Calculated properties

## Si3GeS4Se4 in P1
LDA results
SiSSe–GeSSe mixing energy (P21/c endmembers as reference): 0.673 meV per atom